tetragonal Os$_{2}$Al$_{3}$ [No. 139], DFT-r2SCAN optimised crystal structure by PBEsol → mean Fermi velocity v$_{F}$ 5.95 ×10⁵ m/s
clean Si$_{0.75}$Ge$_{0.25}$(001)-(2×1) with a$_{in}$-plane = a_Si (ε = −1.0%), reaction AsH3(g) → AsH2* + H* (dissociative adsorption) at the two atoms of one dimer (bare Ge and bare Ge), 2.36 nm² supercell by r²SCAN+rVV10 (remark: this method missed its lab check on barriers; one random arrangement of the alloy) → apparent barrier referenced to separated reactants -0.12 eV, activation energy for the back reaction 1.67 eV
Si (elemental silicon), Ca in an interstitial position (Ca$_{\mathrm{i}}$), charge +1, spin 1/2, about C3v symmetry, nucleus: Si with 4 Si at 2.35 to 2.36 Å, 8.07 Å from the atom with the most spin, mean of 6 alike by r²SCAN on HSE06 geometries (remark: probably depends on the cell's size; the isotropic part lacks core polarization) → Fermi-contact hyperfine coupling a for silicon-29 -13.6 MHz, axial spin-dipolar term b of the ²⁹Si A-tensor (A∥ = a$_{iso}$ + 2b) -0.19 MHz
a bilayer of WSSe (S-W-Se from the bottom) on MoSe2 in AbA CaC stacking, sites lettered from the bottom, anions in capitals, strained to a common lattice by optB86b-vdW (remark: not checked against measurements) → electrostatic potential of the top vacuum region relative to the bottom one 722.3 mV, ω$_{shear}$ (rigid layers) 15.8 cm^-1, interlayer breathing mode frequency in the rigid-layer approximation 28.2 cm^-1
gas-phase DEA reaction MoFCl$_{5}$ + e⁻ → MoCl$_{5}$⁻ + F by ωB97M-V//ωB97X-D3(BJ) (remark: not checked against measurements; far from the other functionals) → thermochemical threshold E$_{th}$(0 K) -1.89 eV
the reaction Mo(CH2CHCH2)2* → Mo(CH2CHCH2)* + CH2CHCH2* on Mo(110) by optB88-vdW//rev-vdW-DF2 (remark: this method puts whole depositions too far uphill) → energy of reaction with all species adsorbed separately 0.26 eV
Al [Fm-3m], Mn-H pair (Mn on Al's site and interstitial H), 108-site supercell, 1.73 Å apart, sharing 3 host neighbours, H beside 3 Al by RPBE on rescaled r²SCAN geometries (remark: not checked against measurements; takes r2SCAN's k-mesh correction, which is too large for this functional; the functionals find different magnetic states) → E$_{bind}$ (> 0 attractive, < 0 repulsive) 0.088 eV
Si dangling bond (backed by two Si and one O) with added Cl near the interface of HfO2/SiO2 on Si(001), 0.6 Å deep in Si, interface 1, top SiO$_{2}$/Si(001) interface by HSE06 (remark: one site in one model) → total spin magnetisation in charge state 0 0.00 Bohr magnetons, nearest-neighbour distance of the Cl atom (Cl–Si), q = 0 2.077 angstrom, IAO charge of the Cl atom, charge state 0 -0.28 e
freestanding HfO$_{2}$ membrane with (211) faces and 5 cation layers, derived from the antipolar orthorhombic Pbca polymorph, indexing cell 10.0 Å × 5.2 Å × 5.0 Å, H$_{2}$O uptake of 4 per 89 Å² per side by r²SCAN+rVV10 (remark: not checked against measurements; sensitive to the arrangement of H) → bulk-referenced out-of-plane strain between cation planes 1 and 2 (labeled from the higher-vacuum-level side) 0.6 %, bulk-referenced out-of-plane strain between cation planes 2 and 3 (labeled from the higher-vacuum-level side) 0.1 %, bulk-referenced out-of-plane strain between cation planes 3 and 4 (labeled from the higher-vacuum-level side) 0.1 %, bulk-referenced out-of-plane strain between cation planes 4 and 5 (labeled from the higher-vacuum-level side) -0.2 %
a shorted capacitor of wurtzite AlN (0001) between Mo-ended MoN(0001) electrodes, 8 cation planes thick, NiAs-type MoN strained to fit the film, abrupt single-domain model by spin-polarized r²SCAN+rVV10 on geometries relaxed without spin (remark: the same calculation in r2SCAN+rVV10 missed its lab check; includes any change in the interface's bonding) → electron barrier with polarization pointing away from the electrode minus that with it pointing toward the electrode -0.65 eV
pristine Ru(0001), surface Ru atom (bonded to H and 9 Ru, and to Si of the adsorbate; 0.1 Å above the adsorbate-free surface's top heavy atom) beside reacted SiHCl3 (split into Cl2Si (on Ru), H (on Ru) and Cl (on Ru)), adsorbed at an areal density of 0.99/nm² by r²SCAN+rVV10 (remark: other products may be lower) → length of the Ru–H bond 1.79 angstrom, minimum bond distance r$_{min}$(Ru–Ru) 2.64 angstrom, largest bonded Ru–Ru distance 2.77 angstrom, substrate–adsorbate bond distance d(Ru–Si) 2.34 angstrom
AlN (aluminium nitride), Pb-for-Al substitution (Pb$_{\mathrm{Al}}$), charge state +1, free-carrier scattering neglected, defect concentration 1 × 10²⁰ cm⁻³, directionally averaged by HSE06 (partly with r²SCAN force constants) + T-matrix and Boltzmann transport (remark: the same calculation in r2SCAN missed its lab check on dopants that give free carriers; the defect's scattering is probably a little low; from a small supercell, whose images affect the defect strongly) → phonon heat conductivity at a temperature of 200 K 142 W m-1 K-1, phonon heat conductivity at a temperature of 400 K 95.4 W m-1 K-1, phonon heat conductivity at a temperature of 600 K 70.6 W m-1 K-1
electron-attachment-induced OAc loss from gas-phase Mg(OAc)$_{2}$ giving Mg(OAc)⁻ by r²SCAN-D4//ωB97X-D3(BJ) (remark: not checked against measurements) → thermochemical threshold E$_{th}$(0 K) 4.38 eV
Si-doped tetragonal ZrO$_{2}$ (P42/nmc) with 9.38% of the cation sites substituted, σ = 0, single SQS configuration, Zr$_{29}$Si$_{3}$O$_{64}$ by HSE06 (remark: not checked against measurements; the tetragonal cell is distorted, and is tetragonal only on average; the cell is held, and may deform if free) → average ion-clamped dielectric constant ε$_{∞}$ 4.56
bare Cu(111) surface, reaction Ru(tmm)(CO)3 → Ru(tmm)(CO)2* + CO* (Ru(tmm)(CO)3 = tricarbonyl(trimethylenemethane)ruthenium) at a full inhibitor layer of 1,3-dimethylimidazol-2-ylidene (bound by IMe → C5H7N2* + ½ H2; 3.4 per nm²), less one molecule per cell,, surface cell area 1.48 nm² by optB88-vdW//r²SCAN+rVV10 (remark: not checked against measurements; the inhibitors move aside, over an unknown barrier) → transition-state energy referenced to the reactants at infinite separation 0.87 eV, ΔE‡ (from the adsorbed state) 1.55 eV, TS energy on the inhibited surface relative to that on the uninhibited surface, each at its best site 0.91 eV, reaction energy from the separated reactants to the adsorbed products 0.16 eV
Ge–H bond cleavage in the germanium cluster model GeH(GeH$_{3}$)$_{2}$-H by HF$_{2}$⁻ in aqueous solution, no further explicit waters, etchant at 1 mol/L, direct path with no adduct by ωB97M-V/C-PCM//B3LYP-D4 (remark: this method missed its lab check; with so few waters the separated reactants lie too high, so the etchant seems too reactive) → ΔG of the reactant complex vs. separated reactants (25 °C) 26.8 kJ mol⁻¹, ΔG$_{TS}$ relative to the free reactants at 25 °C (Ge–F formed, Ge–H broken, H transferred) 125.6 kJ mol⁻¹, ΔG$_{PC}$ relative to isolated reactants (T = 25 °C) 15.0 kJ mol⁻¹
monoclinic As2Se3 [P21/c], Ga on As's site, on the 4e site with 3 Se neighbours at a mean 2.42 Å by HSE06 → shortest Ga–Se bond length, q = 0 2.39 angstrom, magnitude of the Ga displacement from its lattice site for defect charge 0 0.55 angstrom
wurtzite ZnO with 25% Mg on the cation sublattice, the Mg atoms filling neighboring basal planes in turn, unstressed, Zn$_{36}$Mg$_{12}$O$_{48}$ simulation cell, polarization switching of 48 f.u. along the lowest unconstrained path identified by HSE06 on r²SCAN+rVV10 geometries (remark: not checked against measurements) → transition-state energy for polarization switching, relative to the initial polar state 53.3 meV per formula unit
B at the Σ5 (210)[001] symmetric tilt grain boundary in bcc W, one solute atom per 0.90 nm² by r²SCAN (remark: this method missed its lab check) → ΔE$_{seg}$ for the lowest-energy segregation site, bulk W interstitial reference (negative = attractive) -4.20 eV
gas-phase electron-impact dissociative ionization e + HfH$_{3}$ → HfH$_{2}$⁺ + H + 2e by ωB97M-V//ωB97X-D3(BJ) (remark: not checked against measurements) → thermochemical threshold E$_{th}$(0 K) 10.21 eV
amorphous phase of In-Ga-Zn-O with 1:1:4 cation stoichiometry, In atom (bonded to 5 O; 2.83 Å from the defect) at interstitial H (charge -1; as H on metal; nearest metals Zn at 1.7 Å, Zn at 1.7 Å, In at 2.8 Å, Ga at 3.0 Å and Zn at 3.4 Å) by r²SCAN (remark: not checked against measurements; a learned potential made the glass; usually not the lowest form at this charge; without the cell's charged background, about 0.2 eV higher per unit of positive charge; with the core hole its sign may differ) → In 1s binding energy shift in the initial-state approximation, relative to the In mean in the pristine film -0.06 eV, initial-state contribution to the In 1s binding energy shift, referenced to the same atom with no defect present -0.06 eV
perovskite BaTiO$_{3}$:Hf (3 Hf_Ti per 8 f.u.), monoclinic Cm, one special quasirandom structure, stress-free, pseudocubic axes a ≤ b ≤ c by r²SCAN+rVV10 (remark: this method missed its lab check; the cell is polar, so this may be a frozen ferroelectric's response) → soft-mode frequency (E ∥ a) 169 cm^-1, b-axis soft-mode frequency 162 cm^-1, soft-mode frequency (E ∥ c) 162 cm^-1, proportion of the ionic dielectric response along a arising from the soft phonon 0.45, b-axis soft-mode contribution normalized to the b-axis ionic dielectric constant 0.18, soft-mode dielectric strength normalised to the sum over all polar phonons (E ∥ c) 0.18
bixbyite yttrium(III) oxide, Ca-for-Y substitution (Ca$_{\mathrm{Y}}$), substitutional site 8a, coordination number 6 with O ligands, mean bond length at the site 2.28 Å by HSE06 (remark: a lower state may be missing; a charge may not be stable; not checked against measurements) → zero-phonon transition energy for electron capture by the q = 0 defect 5.03 eV, relaxation energy for electron capture in charge state 0 1.25 eV, mean phonon energy ħω for electron capture at q = 0 48 meV, lower bound on the electron–phonon coupling strength (Huang–Rhys S) for electron capture at defect charge 0 26.2, classical barrier for electron capture by multiphonon emission at a center of charge 0 2.85 eV, photoluminescence peak energy for radiative recombination of a conduction-band electron with the defect in charge state 0 3.78 eV
low-density amorphous structure of InGaZnO$_{4}$ at 4.75 grams per cubic centimetre, Zn atom (bonded to 4 O; 3.34 Å from the defect) at an O vacancy (charge +2; the missing O was bonded to 1 In, 1 Ga and 1 Zn; nearest metals Zn at 2.0 Å, In at 2.3 Å, Ga at 2.9 Å, Zn at 3.2 Å and Ga at 3.3 Å) by r²SCAN (remark: such values missed their lab check; a learned potential made the glass) → QCC C_Q for Zn-67 23.5 MHz, asymmetry parameter of the nuclear quadrupole interaction 0.64